gaseous CoCp(CO)(N2)⁻, doublet, in loosely held pieces, anion of: carbonyl(cyclopentadienyl)(dinitrogen)cobalt by ωB97X-D3(BJ) => Hirshfeld charge q(Co) -0.08 e, Hirshfeld spin population ρ_spin(Co) 1.31
gaseous Co(SiH3)(CO)⁺, doublet, rearranged, cation of: carbonyl(silyl)cobalt by ωB97X-D3(BJ) => Hirshfeld charge q(Co) 0.35 e, Hirshfeld spin population ρ_spin(Co) 1.42
gaseous CoCl2(AsH3)⁻, triplet, in loosely held pieces, anion of: (arsine)dichlorocobalt by ωB97X-D3(BJ) => Hirshfeld charge q(Co) -0.07 e, least positive Hirshfeld partial charge among the chlorine atoms -0.44 e, maximum Hirshfeld partial charge among the Cl atoms -0.40 e, Hirshfeld spin population ρ_spin(Co) 1.93, unpaired spin population on each chlorine from Hirshfeld analysis 0.04